Simulation summary

* TaSc4PN4 [Immm, orthorhombic]: DFT-PBEsol computed bandgap 0.00 eV
* Pb5SSe3Te [I4mm, tetragonal], neutral lead vacancy defect (next to 5 Se and 1 Te), 30-atom cell, from the pure elements: DFT-HSE06 (remark: doubtful: it includes the strain energy of another functional's geometry) formation enthalpy 2.83 eV
* Ti4Fe [I4/m], (100) surface, 14.1 Å film: HISS average DOS within approximately ±0.2 eV of the Fermi level 0.579 states/eV per atom
* AlTi4C3 [P63/mmc, hexagonal]: HSE12 average DOS within approximately ±0.4 eV of the Fermi level 0.182 states/eV per atom
* Al3AuY3Ge2 [P31m, trigonal], lutetium substituting for yttrium, 1 in 9: DFT-r2SCAN ΔE_sub 0.22 eV
* Al3Ga3P4As2 [Cm, monoclinic], neutral aluminum vacancy defect (next to 4 P), 36-atom cell: DFT-PBEsol computed E_LUMO − E_HOMO 0.000 eV
* Pt2CoZr, (100)-oriented film, about 8 Å thick ({110} on the underlying tetragonal axes), with Ir for the outermost Co: DFT-HSE06 computed bandgap 0.00 eV
* Sc2S3 [R-3], Zr substituting for Sc (site 1 of 3), 1 in 12: DFT-PBEsol (remark: doubtful) ΔE_sub 1.00 eV
* Zn3MgHg2Be6Te12 [Cm, monoclinic]: DFT-r2SCAN formation energy -0.42 eV per atom
* Sc3IrGa2Al3, (10-10) film, about 12 Å thick (on the ordered crystal's own axes): DFT-HSE06 average DOS within approximately ±0.2 eV of the Fermi level 0.383 states/eV per atom
* Sn2Se3 [Pnma]: DFT-r2SCAN volume 28.2 Å³/atom
* InBiO4 [P2/c], N substituting for O (next to 2 Bi and 1 In), 1 in 16: DFT-r2SCAN M_tot per cell 1 μ_B, maximum local spin moment 0.842 μ_B
* ZnPdYb, (001)-oriented film, about 8 Å thick, with Ce for the outermost Yb: DFT-PBEsol computed bandgap 0.00 eV
* Mo3Ti4 (100) [C2/m, monoclinic], 9.5 Å film: DFT-r2SCAN work function 3.64 eV
* SnSSe [C2/c]: DFT (LDA) (remark: doubtful) orientationally averaged effective hole mass (harmonic average) 1.476 m₀
* ZrAg2Sr2Se5 [C2/m, monoclinic]: SevenNet-0+D3(BJ) (machine-learned potential) bulk modulus K 53 GPa
* NiMnSc2O6 (010) [P21/c, monoclinic], 8.0 Å film: DFT-r2SCAN (remark: not the ground state) surface energy σ 1.74 J/m²
* In2AuAgNb2 [Amm2, orthorhombic]: PET-OMat-S (machine-learned potential) mixing enthalpy with respect to P63/mmc NbAuIn and P63/mmc NbAgIn 0.848 meV/atom
* Sr2ZnPBi [Cmc21, orthorhombic]: DFT-HSE06 computed bandgap 0.27 eV
* Zr2PdCu3In2 [P-4m2], neutral Pd vacancy, 32-atom cell, from the pure elements: DFT-PBEsol formation enthalpy 1.61 eV
* Cu2PdSe4 [Imma, orthorhombic], neutral antisite copper on the selenium sublattice (next to 2 Cu and 2 Pd), 28-atom cell, from the pure elements: DFT-PBEsol formation enthalpy 1.66 eV
* TiRb2Cl4Br2 [I4/mmm, tetragonal], sulfur substituting for chlorine, 1 in 16: DFT-PBEsol M_tot per cell 1 μ_B, maximum local spin moment 0.464 μ_B
* CrNbSi (10-10) [P-62m, hexagonal], 11.4 Å film: DFT-HSE06 total magnetic moment per atom 0.40 μB/atom
* PdCu4Au2 [P-4m2]: DFT-PBEsol average DOS within approximately ±0.4 eV of the Fermi level 0.300 states/eV per atom, mixing enthalpy with respect to P4/mmm PdAu6 and P4/mmm PdCu6 -46.49 meV/atom
* Zn2HfGeO6 [R3]: DFT-PBEsol formation energy -2.15 eV per atom
* Mo2Nb [I4/mmm, tetragonal]: DFT-PBEsol formation energy -0.12 eV per atom
* BaLaTi2O6 [P4/mmm], Sr substituting for Ba, 1 in 4: DFT-HSE06 average DOS within approximately ±0.4 eV of the Fermi level 0.220 states/eV per atom
* La2GdO3 (10-10) [P-3m1, trigonal], 12.2 Å film: DFT-HSE06 (remark: doubtful: the result may have an error that comes from the set-up or the analysis) maximum local spin moment 6.995 μ_B
* Fe2NiGa [I4/mmm], (100) surface, 3.5 Å film: LDA+SOC total magnetic moment per atom 1.33 μB/atom
* In3Ag3LiBa2Ge [P-4m2, tetragonal]: DFT-r2SCAN power reflection coefficient at 589 nm 63.93 %, refractive index at 589 nm 1.676, absorption index k at 589 nm 3.381, refractive index at 193 nm 0.866, absorption index k at 193 nm 1.624
* Y2Se3 [C2/m, monoclinic], neutral yttrium vacancy defect (site 1 of 3), 30-atom cell, Se-rich: r²SCAN+D3(BJ)-ATM (remark: doubtful: it includes the strain energy of another functional's geometry) formation enthalpy 3.72 eV
* Zn3SiGe2P6 [C2, monoclinic]: GLLB-SC orientationally averaged effective hole mass (harmonic average) 0.242 m₀